{"compound": "H interstitial in amorphous Ga-Zn-O (Ga:Zn = 1:1)", "system": "Δμ = 0 relative to ½H2, E_F = CBM, sample 4 with 162 atoms", "method": "HSE06", "remark": "a learned potential made the glass; the activation energy is too high, to judge by measurements", "combined formation (lowest) and long-range migration energy, E_f + E_b, in the +1 charge state [eV]": 0.94}
{"compound": "amorphous HfO2 with 6.7 OH groups/nm²", "system": "Cl atom (bonded to Hf of the surface) of reacted HCl (split into Cl (on Hf) and H (on O)), coverage 0.84 × 10¹⁴ cm⁻²", "method": "PBEsol ΔSCF on r2SCAN+rVV10 geometries", "remark": "its lab check passed, but had no case like this; one small patch, and a learned potential made the glass; other products may be lower", "E_B(Cl 2p3/2) (adsorbate-free surface E_vac = 0, calibrated to one experimental line) [eV]": 203.01}
{"compound": "alpha-quartz SiO2", "system": "Al_Si, spin magnetic moments of 1 and 0 μB in charge states 0 and -1, respectively", "method": "DD-r2SCAN", "remark": "the carrier changes its orbital on the way; from an extrapolated curve; such barriers missed their lab check, and real ones can be far lower", "classical barrier for hole capture at charge state -1 (configuration-coordinate diagram) [eV]": 0.44}
{"compound": "TiAl", "space_group": "P4/mmm", "system": "P_i, ground-state configuration, P adjacent to 4 Ti and 2 Al, for PH3 reacting to give dissolved P and free H2", "method": "RPBE on rescaled r2SCAN geometries", "remark": "not checked against measurements; run without spin, though r2SCAN would give the crystal moments", "solution energy without ZPE correction [eV]": 0.97, "impurity solution energy after r2SCAN zero-point correction [eV]": 0.83}
{"compound": "clean Cu(111)", "system": "(cyclopentadienyl)tris(dimethylamido)hafnium adsorbed on a full inhibitor layer of aniline (bound by aniline → C6H6N* + ½ H2; 5.4 per nm²), 1.48 nm² supercell, gas pressure 10 Pa", "method": "transition-state theory on rev-vdW-DF2//r2SCAN+rVV10", "remark": "not checked against measurements; with estimated vibrations", "log₁₀ of the equilibrium fractional surface coverage of the undissociated molecule at 250 °C, reactions excluded": -11.0}
{"compound": "orthorhombic Pca2₁ Hf0.5Zr0.5O2", "system": "(001) layer strained biaxially by -1%, random alloy modelled by a single Hf16Zr16O64 SQS, no domain walls, long axis as 1 and polarization direction as 3, fluorite taken as the nonpolar reference", "method": "PBEsol", "remark": "not checked against measurements", "stiffness tensor element c44 [GPa]": 88, "stiffness tensor element c55 [GPa]": 95, "stiffness tensor element c66 [GPa]": 137}
{"compound": "elementary step CHNH* → CNH* + H* at the Al/Rh-terminated (110) surface of RhAl", "method": "harmonic transition-state theory on r2SCAN+rVV10//rev-vdW-DF2", "remark": "the same calculation in rev-vdW-DF2 missed its lab check on barriers", "log₁₀ of the forward rate constant k_f (s⁻¹) at 200 °C": 1.7, "log₁₀ of the forward rate constant k_f (s⁻¹) at 300 °C": 3.8, "log₁₀ of the forward rate constant k_f (s⁻¹) at 400 °C": 5.3, "log10 of the reverse rate constant in s⁻¹ at 300 °C, per site at unit coverages": 0.7}
{"compound": "gas-phase reaction Sb(nPr)Cl2 → SbCl2 + nPr", "method": "a collision-limit estimate on ωB97M(2)//PBE0-D3(BJ)", "remark": "not checked against measurements", "log10 of the upper limit to the high-pressure-limit rate constant (s⁻¹) at 200 °C": -7.4, "log10 of the upper limit to the high-pressure-limit rate constant (s⁻¹) at 300 °C": -2.7, "log10 of the upper limit to the high-pressure-limit rate constant (s⁻¹) at 400 °C": 0.7}